Relaxed structures from a DFT study of the gas-phase reaction MoO2(acac)2 + SiH(NH2)3 → MoH(O)(OSi(NH2)3)(acac)2; second reactant: a molecular model of a hydride on nitride, surface modeled: silicon nitride, acac: acetylacetonate

They can include metastable forms and fragments. Learned potentials proposed many of the starting structures.

A free molecule (10 C, 21 H, 1 Mo, 3 N, 6 O and 1 Si atoms, singlet), relaxed in ωB97X-D3(BJ):
42
pbc="F F F"
Mo -0.665 -0.319 -1.323
C -1.648 -3.756 1.103
H -1.104 -4.536 1.65
H -2.43 -4.217 0.481
H -2.15 -3.083 1.815
C -0.742 -2.94 0.223
O -1.342 -2.023 -0.452
C 0.617 -3.199 0.142
H 1.049 -3.995 0.747
C 1.41 -2.582 -0.851
C 2.829 -3.035 -1.063
H 3.467 -2.359 -0.468
H 3.101 -2.933 -2.122
H 2.994 -4.065 -0.72
O 1.013 -1.654 -1.614
C -3.913 1.292 1.026
H -3.755 0.485 1.759
H -4.772 1.002 0.401
H -4.138 2.23 1.549
C -2.691 1.404 0.157
O -2.398 0.331 -0.489
C -1.98 2.589 0.055
H -2.293 3.455 0.637
C -0.98 2.747 -0.93
C -0.37 4.102 -1.165
H 0.548 4.143 -0.555
H -0.095 4.212 -2.223
H -1.035 4.919 -0.852
O -0.544 1.815 -1.666
H 0.732 0.3 -1.858
N 2.742 1.225 -0.553
H 2.506 2.023 -1.123
H 3.189 0.505 -1.099
Si 1.691 0.772 0.729
N 2.573 -0.467 1.552
H 2.045 -1.103 2.131
H 3.468 -0.255 1.966
N 1.343 2.273 1.514
H 0.51 2.315 2.083
H 2.093 2.81 1.924
O 0.246 0.119 0.392
O -1.119 -0.545 -2.911

The reactants' complex (10 C, 21 H, 1 Mo, 3 N, 6 O and 1 Si atoms, singlet), relaxed in ωB97X-D3(BJ):
42
pbc="F F F"
Mo -0.819 -0.142 1.746
C 0.717 -1.782 -2.158
H -0.041 -1.314 -2.809
H 0.919 -2.801 -2.517
H 1.625 -1.166 -2.196
C 0.15 -1.769 -0.765
O 0.324 -0.734 -0.08
C -0.566 -2.911 -0.287
H -0.682 -3.763 -0.956
C -0.994 -3.044 1.018
C -1.594 -4.326 1.522
H -0.994 -4.692 2.37
H -2.607 -4.122 1.902
H -1.639 -5.097 0.742
O -0.903 -2.119 1.931
C 1.23 3.479 0.499
H 0.78 3.443 -0.505
H 0.622 4.174 1.099
H 2.261 3.851 0.437
C 1.161 2.112 1.116
O -0.04 1.644 1.229
C 2.307 1.453 1.53
H 3.267 1.945 1.381
C 2.282 0.203 2.199
C 3.567 -0.412 2.691
H 3.704 -1.383 2.192
H 3.477 -0.609 3.77
H 4.441 0.225 2.502
O 1.229 -0.446 2.429
O -2.171 0.02 0.763
O -1.339 0.236 3.285
N -1.865 2.921 -1.162
H -2.804 3.288 -1.231
H -1.633 2.735 -0.195
Si -1.376 1.72 -2.296
H 0.029 1.419 -1.914
N -1.628 2.423 -3.846
H -1.519 1.864 -4.678
H -1.354 3.38 -4.004
N -2.178 0.191 -2.394
H -3.08 0.201 -2.853
H -2.266 -0.296 -1.509

A free molecule (10 C, 21 H, 1 Mo, 3 N, 6 O and 1 Si atoms, singlet), relaxed in ωB97X-D3(BJ):
42
pbc="F F F"
Mo -1.303 0.417 -0.237
C 0.855 -1.42 -3.608
H 0.18 -1.144 -4.432
H 1.332 -2.384 -3.828
H 1.623 -0.634 -3.533
C 0.073 -1.445 -2.321
O -0.532 -0.356 -2.041
C 0.017 -2.598 -1.537
H 0.554 -3.49 -1.856
C -0.87 -2.678 -0.447
C -1.106 -3.996 0.246
H -0.823 -3.89 1.305
H -2.182 -4.225 0.218
H -0.54 -4.819 -0.209
O -1.539 -1.702 0.008
C 1.168 3.266 -2.512
H 0.659 3.042 -3.462
H 0.722 4.188 -2.11
H 2.239 3.423 -2.696
C 0.91 2.133 -1.55
O -0.313 1.971 -1.259
C 1.99 1.373 -1.064
H 2.992 1.641 -1.397
C 1.853 0.348 -0.116
C 3.073 -0.37 0.406
H 2.958 -1.446 0.203
H 3.121 -0.246 1.499
H 4.005 -0.004 -0.044
O 0.742 -0.04 0.36
H -1.085 1.803 0.625
N -2.41 2.518 3.095
H -3.414 2.597 3.138
H -1.987 3.312 2.643
Si -1.688 0.973 2.966
N -2.537 -0.005 4.091
H -2.581 -1.001 3.948
H -2.598 0.246 5.064
N -0.005 1.274 3.13
H 0.643 0.62 2.719
H 0.37 1.739 3.941
O -1.834 0.12 1.57
O -2.731 0.888 -0.914
